PBE+SOC predicts that Ag1 Mg1 Y6 (space group P-6m2) has a DOS within ~0.2 eV of E_F of 1.449 states/eV per atom.
LAK predicts that Fe1 Ni2 Pt1 (space group C2/m) has a DOS within ~0.2 eV of E_F of 0.878 states/eV per atom, an average v_F of 2.838 10⁵ m/s, a spin polarization near E_F of -71.10 % and a maximum spin magnetic moment on a single atom of 3.316 μB.
GGA-PBEsol predicts that fluorite-type PtIn2 (under an applied pressure of 3 GPa) has a DOS within ~0.2 eV of E_F of 0.370 states/eV per atom and an average v_F of 11.61 10⁵ m/s.
GGA-PBEsol gives Cd4 S1 Se3 (space group P4/mmm) (remark: doubtful) a DOS within ~0.2 eV of E_F of 0.151 states/eV per atom.
r2SCAN meta-GGA gives CaHg3 (space group Pm-3m) a DOS within ~0.2 eV of E_F of 0.458 states/eV per atom and an average v_F of 8.766 10⁵ m/s.
DFT-LDA predicts that B2 C3 Hf2 Ti3 (space group Cm) ((010) plane strained biaxially by -1%) has a DOS within ~0.2 eV of E_F of 0.302 states/eV per atom.
WC gives L10 NiFe (space group P4/mmm) (+3% biaxial strain in the (100) plane) a DOS within ~0.2 eV of E_F of 0.674 states/eV per atom, an average v_F of 4.457 10⁵ m/s, a spin polarization near E_F of -33.85 % and a maximum spin magnetic moment on a single atom of 2.596 μB. When unstrained Fe0.5Ni0.5 (alloy, Fm-3m) is measured, the ordered moment is 2.6 μB (for Fe, neutron diffraction and magnetometry).
SCAN gives Hf1 Se2 Sn1 Te2 (space group P3m1) a DOS within ~0.2 eV of E_F of 0.167 states/eV per atom.
rev-vdW-DF2 predicts that Bi2 I2 Sb1 Ta1 (space group P-6m2) has a DOS within ~0.2 eV of E_F of 0.698 states/eV per atom.
revPBE gives perovskite-type LaRh3B (uniaxial strain ∥ [001]: +2.25%, transverse dimensions constant) a DOS within ~0.2 eV of E_F of 0.801 states/eV per atom, a strain energy E_s of 6.396 meV atom⁻¹ and an applied uniaxial stress (σ > 0 for tension) of 5.481 GPa.
r2SCAN meta-GGA gives C2 V1 Zr1 (space group R-3m) (-1.2% [11-20] uniaxial strain) a DOS within ~0.2 eV of E_F of 0.432 states/eV per atom and an average v_F of 4.172 10⁵ m/s.
WC gives Ce2 La1 O3 (space group P-3m1) (remark: doubtful) a DOS within ~0.2 eV of E_F of 0.931 states/eV per atom.
PBE+D3(BJ) gives antimony (space group P63/mmc) (remark: doubtful) a DOS within ~0.2 eV of E_F of 0.441 states/eV per atom.
WC predicts that N2 Nb1 Ti1 (space group P4/mmm) ((001) plane strained biaxially by -2.4%) has a DOS within ~0.2 eV of E_F of 0.439 states/eV per atom, an average v_F of 7.883 10⁵ m/s, a strain energy E_s of 28.24 meV atom⁻¹ and an average in-plane stress (σ_xx + σ_yy)/2 (tensile > 0) of -20.01 GPa.
GGA-PBE gives Sn2Si3 (space group Imm2) (on the lattice of Ge2Si3) a DOS within ~0.2 eV of E_F of 0.090 states/eV per atom.
GGA-PBE gives Cu2Al3 (space group P-3m1) (+1.6% biaxial strain in the (0001) plane, other dimensions held) a DOS within ~0.2 eV of E_F of 0.293 states/eV per atom, a strain energy E_s of 5.961 meV atom⁻¹ and an average in-plane stress (σ_xx + σ_yy)/2 (tensile > 0) of 3.756 GPa.